crystal	symmetry	functional	rigidity modulus [GPa]	modulus of elasticity in tension [GPa]
Sr53Sn27	#216	r²SCAN	15	38
InGa3N4	P-43m	r²SCAN	92	235
Ni12Zn4C3	#229	r²SCAN	77	206
Al8C3N4	#8	r²SCAN	126	308
Na4RuIr3Ge4	#111	r²SCAN	31	78
Sb2SeS2	R-3m	r2SCAN+D4	20	50
Cs2TlInF6	#225	r²SCAN	13	36
KCa5Sb3	#129	r2SCAN+rVV10	20	49
Pd2Cu	I4/mmm	r²SCAN	55	148
NaSbS2	#1	r²SCAN	17	40
RbGeI2Cl	#8	r2SCAN+rVV10	8	20
Na2Ca2MgCo2Si2	#107	r2SCAN+rVV10	21	49
Zr3Si2AsSe3	#59	r²SCAN	52	130
Pd15B2	#143	r²SCAN	49	134
Sr5Te2S3	R-3m	r2SCAN+rVV10	30	74
NiPtSi2	#11	r²SCAN	86	224